Crystal  Space group  System  Theory  Remark  Result
TiSeTe  P3m1  sheet, 3 layers  PBE+rVV10L  -  density of states within about 0.2 eV of the Fermi level 0.426 states/eV per atom
wurtzite ZnS  P63mc, No. 186  phosphorus on the sulfur site, 1 in 18  DFT (PBE)  -  substitution energy 2.4 eV
YGa2  P6/mmm  neutral Y vacancy, 24-atom cell, Y-rich  DFT (r2SCAN)  doubtful: it includes the strain energy of another functional's geometry  formation energy 4.1 eV
Si6GeC5  P31m  Bi substituting for Si (site 2 of 3), 5.56% Bi  SCAN  -  net spin moment of the cell 0.926 μB; largest spin moment on one atom 0.153 μB